Calculated properties

r2SCAN meta-GGA predicts that V6IrPd (Pm-3) has a volume-normalized absorption cross section of a small nanosphere in water (400–700 nm) of 11 μm²/μm³ and a volume-normalized absorption cross section of a small nanosphere in water (700–1350 nm) of 2.5 μm²/μm³. r2SCAN meta-GGA gives Sr$_{6}$Ag$_{5}$Ga (#71) a volume-normalized absorption cross section of a small nanosphere in water (400–700 nm) of 34 μm²/μm³ and a volume-normalized absorption cross section of a small nanosphere in water (700–1350 nm) of 10 μm²/μm³. r2SCAN+rVV10 gives AsSe (P-3m1) a volume-normalized absorption cross section of a small nanosphere in water (400–700 nm) of 6.0 μm²/μm³ and a volume-normalized absorption cross section of a small nanosphere in water (700–1350 nm) of 1.6 μm²/μm³. r2SCAN meta-GGA predicts that Ti$_{6}$Ga$_{2}$C (#225) has a volume-normalized absorption cross section of a small nanosphere in water (400–700 nm) of 12 μm²/μm³ and a volume-normalized absorption cross section of a small nanosphere in water (700–1350 nm) of 5.2 μm²/μm³. r2SCAN meta-GGA gives PdAuZn$_{6}$ (#12) a volume-normalized absorption cross section of a small nanosphere in water (400–700 nm) of 15 μm²/μm³ and a volume-normalized absorption cross section of a small nanosphere in water (700–1350 nm) of 2.8 μm²/μm³. r2SCAN meta-GGA gives TaRh$_{2}$Ir (#123) a volume-normalized absorption cross section of a small nanosphere in water (400–700 nm) of 6.1 μm²/μm³ and a volume-normalized absorption cross section of a small nanosphere in water (700–1350 nm) of 3.6 μm²/μm³. r2SCAN meta-GGA gives Pd$_{3}$PtSe$_{4}$ (#84) a volume-normalized absorption cross section of a small nanosphere in water (400–700 nm) of 15 μm²/μm³ and a volume-normalized absorption cross section of a small nanosphere in water (700–1350 nm) of 3.6 μm²/μm³. r2SCAN meta-GGA gives Mg$_{6}$In$_{2}$N (#123) a volume-normalized absorption cross section of a small nanosphere in water (400–700 nm) of 14 μm²/μm³ and a volume-normalized absorption cross section of a small nanosphere in water (700–1350 nm) of 4.7 μm²/μm³. r2SCAN meta-GGA predicts that ZrMn$_{2}$Ga$_{5}$ (#139) has a volume-normalized absorption cross section of a small nanosphere in water (400–700 nm) of 11 μm²/μm³ and a volume-normalized absorption cross section of a small nanosphere in water (700–1350 nm) of 4.0 μm²/μm³. r2SCAN meta-GGA gives YSc2SnC (P4/mmm) a volume-normalized absorption cross section of a small nanosphere in water (400–700 nm) of 12 μm²/μm³ and a volume-normalized absorption cross section of a small nanosphere in water (700–1350 nm) of 3.9 μm²/μm³. r2SCAN meta-GGA predicts that Mg$_{3}$NiRh$_{2}$Zn$_{3}$ (#189) has a volume-normalized absorption cross section of a small nanosphere in water (400–700 nm) of 17 μm²/μm³ and a volume-normalized absorption cross section of a small nanosphere in water (700–1350 nm) of 4.4 μm²/μm³. r2SCAN meta-GGA predicts that NiB$_{4}$ (#8) has a volume-normalized absorption cross section of a small nanosphere in water (400–700 nm) of 12 μm²/μm³ and a volume-normalized absorption cross section of a small nanosphere in water (700–1350 nm) of 8.0 μm²/μm³. r2SCAN meta-GGA predicts that TaNb12Sn3 (Pmmm) has a volume-normalized absorption cross section of a small nanosphere in water (400–700 nm) of 12 μm²/μm³ and a volume-normalized absorption cross section of a small nanosphere in water (700–1350 nm) of 3.7 μm²/μm³. r2SCAN meta-GGA predicts that YIr$_{6}$Ge$_{4}$ (#187) has a volume-normalized absorption cross section of a small nanosphere in water (400–700 nm) of 11 μm²/μm³ and a volume-normalized absorption cross section of a small nanosphere in water (700–1350 nm) of 4.6 μm²/μm³. r2SCAN meta-GGA gives ZrCu2Zn (Fm-3m) a volume-normalized absorption cross section of a small nanosphere in water (400–700 nm) of 17 μm²/μm³ and a volume-normalized absorption cross section of a small nanosphere in water (700–1350 nm) of 6.5 μm²/μm³. r2SCAN meta-GGA gives Sc$_{5}$MgCu$_{4}$ (#123) a volume-normalized absorption cross section of a small nanosphere in water (400–700 nm) of 28 μm²/μm³ and a volume-normalized absorption cross section of a small nanosphere in water (700–1350 nm) of 7.9 μm²/μm³. r2SCAN meta-GGA predicts that Y$_{2}$ScHfN$_{4}$ (#10) has a volume-normalized absorption cross section of a small nanosphere in water (400–700 nm) of 4.2 μm²/μm³ and a volume-normalized absorption cross section of a small nanosphere in water (700–1350 nm) of 36 μm²/μm³. r2SCAN meta-GGA predicts that Au$_{5}$Ga (#11) has a volume-normalized absorption cross section of a small nanosphere in water (400–700 nm) of 23 μm²/μm³ and a volume-normalized absorption cross section of a small nanosphere in water (700–1350 nm) of 2.4 μm²/μm³. r2SCAN meta-GGA gives Y$_{3}$RuRh$_{2}$ (#65) a volume-normalized absorption cross section of a small nanosphere in water (400–700 nm) of 22 μm²/μm³ and a volume-normalized absorption cross section of a small nanosphere in water (700–1350 nm) of 6.3 μm²/μm³. r2SCAN meta-GGA predicts that Ta$_{3}$AlN (#63) has a volume-normalized absorption cross section of a small nanosphere in water (400–700 nm) of 13 μm²/μm³ and a volume-normalized absorption cross section of a small nanosphere in water (700–1350 nm) of 5.0 μm²/μm³. r2SCAN meta-GGA predicts that La$_{2}$RhCu$_{4}$Ga$_{3}$ (#115) has a volume-normalized absorption cross section of a small nanosphere in water (400–700 nm) of 24 μm²/μm³ and a volume-normalized absorption cross section of a small nanosphere in water (700–1350 nm) of 4.8 μm²/μm³. r2SCAN meta-GGA predicts that VMo$_{2}$Si (#131) has a volume-normalized absorption cross section of a small nanosphere in water (400–700 nm) of 8.7 μm²/μm³ and a volume-normalized absorption cross section of a small nanosphere in water (700–1350 nm) of 3.1 μm²/μm³. r2SCAN meta-GGA gives Y$_{2}$Cu (#62) a volume-normalized absorption cross section of a small nanosphere in water (400–700 nm) of 20 μm²/μm³ and a volume-normalized absorption cross section of a small nanosphere in water (700–1350 nm) of 5.6 μm²/μm³. r2SCAN meta-GGA predicts that Ba$_{2}$Au$_{4}$Ga$_{3}$Ge (#115) has a volume-normalized absorption cross section of a small nanosphere in water (400–700 nm) of 22 μm²/μm³ and a volume-normalized absorption cross section of a small nanosphere in water (700–1350 nm) of 4.8 μm²/μm³. r2SCAN meta-GGA predicts that LaRh2GeSb (P4/nmm) has a volume-normalized absorption cross section of a small nanosphere in water (400–700 nm) of 19 μm²/μm³ and a volume-normalized absorption cross section of a small nanosphere in water (700–1350 nm) of 7.7 μm²/μm³. r2SCAN meta-GGA gives Pt2ZnSi2 (C2/m) a volume-normalized absorption cross section of a small nanosphere in water (400–700 nm) of 11 μm²/μm³ and a volume-normalized absorption cross section of a small nanosphere in water (700–1350 nm) of 5.8 μm²/μm³. r2SCAN meta-GGA predicts that Ni$_{9}$InAl$_{2}$ (#123) has a volume-normalized absorption cross section of a small nanosphere in water (400–700 nm) of 18 μm²/μm³ and a volume-normalized absorption cross section of a small nanosphere in water (700–1350 nm) of 3.2 μm²/μm³. r2SCAN meta-GGA gives SrCu$_{2}$BS$_{4}$ (#121) a volume-normalized absorption cross section of a small nanosphere in water (400–700 nm) of 3.8 μm²/μm³ and a volume-normalized absorption cross section of a small nanosphere in water (700–1350 nm) of 15 μm²/μm³. r2SCAN meta-GGA gives Sc$_{4}$HfRu (#123) a volume-normalized absorption cross section of a small nanosphere in water (400–700 nm) of 19 μm²/μm³ and a volume-normalized absorption cross section of a small nanosphere in water (700–1350 nm) of 5.4 μm²/μm³. r2SCAN+rVV10 gives CsK$_{2}$Pt$_{3}$P$_{2}$ (#166) a volume-normalized absorption cross section of a small nanosphere in water (400–700 nm) of 24 μm²/μm³ and a volume-normalized absorption cross section of a small nanosphere in water (700–1350 nm) of 8.1 μm²/μm³. r2SCAN meta-GGA predicts that ZrTiGe (#189) has a volume-normalized absorption cross section of a small nanosphere in water (400–700 nm) of 15 μm²/μm³ and a volume-normalized absorption cross section of a small nanosphere in water (700–1350 nm) of 3.9 μm²/μm³. r2SCAN meta-GGA predicts that SrYAuSi$_{3}$ (#69) has a volume-normalized absorption cross section of a small nanosphere in water (400–700 nm) of 13 μm²/μm³ and a volume-normalized absorption cross section of a small nanosphere in water (700–1350 nm) of 6.0 μm²/μm³.